DD-r2SCANH with spin-orbit coupling run on Cd4TeSe3 (space group P-43m) finished: calculated band gap = 1.55 eV
r2SCAN+DMFT at 600 K with a fixed double counting, paramagnetic, from the conductivity under 0.5 eV run on intermetallic FeIr2 (space group Immm) finished: plasma energy ħω_p from σ_1(ω) below 0.5 eV in dynamical mean-field theory = 7.63 eV
r2SCAN run on Y2Ir2O7 (space group Fd-3m) finished: largest atomic magnetic moment = 0.50 Bohr magnetons, magnetic polarization J = 0.18 T, magnitude of the spin polarisation of the Fermi-level density of states = 88 %, ferromagnetic stabilization energy relative to the lowest competing magnetic order = 7 meV per magnetic atom
r2SCAN run on strontium zinc oxide (SrZn2O3) (space group Immm) finished: dimensionless Fröhlich parameter α (electrons) = 1.67, large electron polaron binding energy = 96.5 meV, Fröhlich polaron mass for electrons = 0.414 m_0, Fröhlich hole–LO-phonon coupling constant α = 3.90, large hole polaron binding energy = 231.8 meV, ⟨ħω_LO⟩ = 57 meV
r2SCAN run on intermetallic Sm3Co6Sn5 (space group Immm) finished: crystallographic density D_x = 8.68 g cm⁻³, E_compound − E_competing phases = 83 meV per atom, DOS at the Fermi level = 0.65 per eV per atom
r2SCAN run on V2CAs (space group P63/mmc) finished: volume = 11.8 Å3/atom
BSE on r2SCAN run on dinitrogen monoxide (space group Pnma) finished: N K-edge linear dichroism = 19.82 Mb, redshift of the first nitrogen K-edge peak from the conduction band onset by the Bethe-Salpeter equation = 8.2 eV
an independent-particle absorption spectrum (r2SCAN, shifted to HSE06's gap) run on Mo2Te3Se (space group P3m1) finished: calculated absorption onset offset E_onset − E_g = 0.55 eV, birefringence at 589 nm = 1.349, n at 589 nm = 5.13
r2SCAN+rVV10 run on barium tin sulfide (BaSn3S4) (space group P21/c) finished: net spin moment = 0.00 Bohr magnetons per atom
AMSET without the carriers' screening of phonons (r2SCAN's bands fitted to HSE06's, with spin-orbit coupling) run on silver magnesium gallium selenide (AgMg2GaSe4) (space group Pmn21), temperature: 900, bands: hse06, carriers: holes, doping: 19 finished: AMSET-calculated hole mobility μ_h at 900 K = 2 cm²/(V s), AMSET hole mobility along the second-best axis at 900 K = 2 cm²/(V s), POP share of the total hole scattering rate at 900 K (pure crystal) = 95 %, polar optical phonon scattering rate of holes in the pure crystal at 900 K = 420.1 per ps, hole mobility at p = 10¹⁹ cm⁻³ and 900 K (AMSET) = 2 cm²/(V s), hole conductivity σ_p from AMSET (10¹⁹ holes/cm³, 900 K) = 2 S/cm
r2SCAN run on intermetallic BaYCu10 (space group Pmmm) finished: E_f = -0.07 eV per atom
HSEsol run on ZnGeAsP (space group I212121) finished: volume = 20.8 Å3/atom